DFT results

WMoPt2 intermetallic in Cmmm / GGA-PBEsol (remark: without LO-TO splitting) / top zone-centre optical mode: 196 1/cm
In2Al3Sb5 in Imm2 / PET-MAD-S 1.6 (machine-learned potential) (remark: without LO-TO splitting) / top zone-centre optical mode: 309 1/cm
cesium potassium molybdenum fluoride Cs2KMoF6 in Fm-3m / Hartree-Fock (remark: without LO-TO splitting) / top zone-centre optical mode: 526 1/cm
indium cobalt bismuth antimonide In4Co4BiSb3 in P-43m / r²SCAN (remark: without LO-TO splitting) / top zone-centre optical mode: 195 1/cm
Ga3B2As4Sb in Imm2 / PET-OMat-S (machine-learned potential) (remark: without LO-TO splitting) / top zone-centre optical mode: 572 1/cm
AgMn2GaSe4 in I-42m, on the lattice of AgCd2GaSe4 / r²SCAN (remark: without LO-TO splitting) / top zone-centre optical mode: 219 1/cm
potassium barium molybdenum oxide K2BaMo2O8 in R-3m, uniaxial [1-100] strain of -1% / r²SCAN (remark: without LO-TO splitting) / top zone-centre optical mode: 920 1/cm
Cu3Hg2S3Te2 in R3m / GGA-PBEsol (remark: without LO-TO splitting) / top zone-centre optical mode: 329 1/cm
niobium subcarbide (Nb2C) in P-3m1, +2.4% biaxial (10-10) strain at constant perpendicular cell length / HSE (remark: without LO-TO splitting) / top zone-centre optical mode: 630 1/cm
BaRhZn2 in R-3m / MACE-MPA-0 (machine-learned potential) (remark: without LO-TO splitting) / top zone-centre optical mode: 171 1/cm
francium molybdenum copper iodide Fr2MoCuI6 in Fm-3m / HSE (remark: not the ground state; without LO-TO splitting) / top zone-centre optical mode: 170 1/cm
CaLa2Ir in R3m / GGA-PBEsol (remark: without LO-TO splitting) / top zone-centre optical mode: 138 1/cm